With HSE06, we obtain for the point defect Pd_Ta in ferroelectric lithium metatantalate a r_min(Pd–O), charge state q = -4 of 2.17 Å, a Δr(Pd) from the lattice site, q = -4 of 0.10 Å, a r_min(Pd–O), charge state q = -5 of 2.03 Å and a Δr(Pd) from the lattice site, q = -5 of 1.33 Å.

Calculations on the point defect Pd_i in corundum-type gallium sesquioxide with HSE06 yield a r_min(Pd–O), charge state q = +3 of 1.99 Å, a r_min(Pd–O), charge state q = +2 of 2.13 Å, a r_min(Pd–O), charge state q = +1 of 2.16 Å and a r_min(Pd–O), charge state q = 0 of 2.05 Å.

With r2SCAN, we obtain for Pd on Li's site in ferroelectric LiNbO3 in R3c (remark: this charge state isn't settled) a r_min(Pd–O), charge state q = +5 of 1.94 Å, a Δr(Pd) from the lattice site, q = +5 of 0.20 Å, a r_min(Pd–O), charge state q = +4 of 1.98 Å and a Δr(Pd) from the lattice site, q = +4 of 0.19 Å.

Calculations on the point defect Pd_i in α-tellurium(IV) oxide with DD-RSH-CAM yield a r_min(Pd–O), charge state q = +4 of 1.89 Å, a r_min(Pd–O), charge state q = +2 of 1.94 Å, a r_min(Pd–O), charge state q = +1 of 2.08 Å and a r_min(Pd–O), charge state q = 0 of 1.99 Å.